{"formula": "Ti4WGe3", "sg": "I4/mcm", "case": "(101) surface plane, 4.5 Å film", "xc": "optB88-vdW", "work function [eV]": 4.25}
{"formula": "Sr4SiGe3", "sg": "Pmm2", "case": "Zn substituting for Ge (site 3 of 3), 1 in 12", "xc": "DFT (PBEsol)", "substitution energy [eV]": 0.92}
{"formula": "Sc3RuPt2", "sg": "P4/mmm", "case": "(110) surface plane, 9.3 Å film", "xc": "HSEsol", "work function [eV]": 3.96}
{"formula": "Sc4AgCu2Al", "sg": "R-3m", "case": "neutral Cu antisite on the Ag site, 32-atom cell, from the pure elements", "xc": "HSE06 hybrid DFT", "remark": "doubtful: it includes the strain energy of another functional's geometry", "defect formation energy [eV]": -0.08}
{"formula": "MgRuO4", "sg": "I41/a", "xc": "DFT (PBEsol)", "density of states within about 0.4 eV of the Fermi level [states/eV per atom]": 0.545, "spin polarisation near the Fermi level [%]": 13.21, "largest spin moment on one atom [μB]": 0.562}
{"formula": "Y3PtAl3Ge2", "sg": "P-62m", "xc": "r2SCAN meta-GGA", "energy of formation [eV per atom]": -1.00}
{"formula": "RhAsP", "sg": "P21/c", "case": "(001) surface plane, 8.2 Å film", "xc": "DFT-LDA", "work function [eV]": 5.17}
{"formula": "YbAu2Si2", "sg": "I4/mmm", "case": "(100) surface, 8.5 Å film", "xc": "SG4", "remark": "doubtful", "density of states within about 0.2 eV of the Fermi level [states/eV per atom]": 0.331}
{"formula": "WMoS4", "sg": "Cmm2", "xc": "PET-MAD-S 1.6+D3(BJ) (machine-learned potential)", "volume [Å³ per atom]": 17.9}
{"formula": "Sn3GeSSe7", "sg": "P3m1", "case": "Sb substituting for Se (site 7 of 7), 1 in 28", "xc": "rVV10", "remark": "doubtful", "substitution energy [eV]": 0.54}
{"formula": "VPt2S4Te2", "sg": "C2/m", "case": "sheet, 2 layers", "xc": "MS0", "density of states within about 0.2 eV of the Fermi level [states/eV per atom]": 0.126, "largest spin moment on one atom [μB]": 1.445}
{"formula": "CsRb4CuSb2", "sg": "R-3m", "xc": "DFT (PBEsol)", "volume [Å³ per atom]": 39.2}
{"formula": "Au3Sn2Ge2", "sg": "C2/m", "case": "(001) surface plane, 12.5 Å film", "xc": "AM05", "density of states within about 0.2 eV of the Fermi level [states/eV per atom]": 0.437}
{"formula": "UCuAs2", "sg": "P4/nmm", "case": "Ni atom occupying a Cu lattice site, 1 in 8", "xc": "r2SCAN meta-GGA", "density of states within about 0.4 eV of the Fermi level [states/eV per atom]": 0.684, "spin polarisation near the Fermi level [%]": 73.53, "net spin moment of the cell [μB]": 18.41, "largest spin moment on one atom [μB]": 2.243}
{"formula": "Ba3RhC3N3", "sg": "P63/m", "case": "Al substituting for C, 1 in 12", "xc": "HSE06 hybrid DFT", "computed gap between filled and empty levels [eV]": 0.000, "largest spin moment on one atom [μB]": 0.043}
{"formula": "Mg2Ni3In", "sg": "P63/mmc", "case": "(11-20) surface plane, 7.6 Å film", "xc": "DFT-LDA", "remark": "doubtful: it includes the strain energy of another functional's geometry", "surface energy [J/m²]": 1.61}